Sr$_2$AgZn(110) (P4/mmm) (10.9 Å thick) was studied in DFT-PBEsol, where its D(E) averaged from about 0.2 eV below to about 0.2 eV above E$_F$ equals 0.805 states/eV per atom.
Within WC, the (11-20) surface of BaMg2Au (R3m) (9.6 Å film) is found to have a D(E) averaged from about 0.2 eV below to about 0.2 eV above E$_F$ of 0.789 states/eV per atom.
A nanosheet of Fe$_3$GeTe$_2$ (P6$_3$/mmc) (1L nanosheet) was studied in TM, where its D(E) averaged from about 0.2 eV below to about 0.2 eV above E$_F$ equals 0.525 states/eV per atom, its spin polarization ratio near the Fermi energy equals 29.68 % and its largest on-site spin moment equals 2.567 μ_B.
Within N12, the (110) surface of Ag4CuAl3 (P2/m) (9.8 Å film) is found to have a D(E) averaged from about 0.2 eV below to about 0.2 eV above E$_F$ of 0.290 states/eV per atom.